Computed values

BiNiAu6 in #123 was studied in GGA-PBEsol, where its mass per unit volume equals 17.06 g cm⁻³, its mean distance to the closest neighbouring atom equals 2.810 Å, its cell parameter a equals 4.186 Å, its c lattice constant equals 8.052 Å and its mean bond length between the Au site and its 12 nearest neighbours equals 2.925 Å. SrCo2SiGe in I4mm was studied in DFT-LDA (remark: doubtful: it includes the strain energy of another functional's geometry), where its formation energy equals -0.6 eV atom⁻¹. Al2NiS4 in #12 was studied in GGA-PBEsol (remark: not the ground state; doubtful), where its near-Fermi-level density of states (DOS, window half-width ≈ 0.2 eV) equals 0.445 states/eV per atom. Within GFN1-xTB (tight binding), ZnAg2Br2I2 in #1 is found to have a hole eff. mass (directional harmonic avg.) of 0.905 mₑ, a G_Hill of 6.23 GPa, an aggregate Young's modulus Y (VRH) of 16.20 GPa, a Poisson's ratio from the Hill-averaged bulk and shear moduli of 0.301 and a longitudinal sound speed in the polycrystalline material of 2.116 km/s. Within HSE, V6Ta in #139 is found to have a formation energy of 0.0 eV atom⁻¹. ZnMgCo4Hf2 in #38 was studied in HISS, where its theoretical bandgap energy equals 0.0 eV. Within HSE, CaNb2O6 in Pbcn is found to have a theoretical lowest direct band-gap energy E_dir of 5.404 eV. Within r²SCAN, Al3Ni3RuTi in #38 (-0.8% [100] uniaxial strain) is found to have a distance from titanium to the furthest atom in its first coordination sphere of 2.951 Å and a mean transverse strain ε_trans of 0.227 %.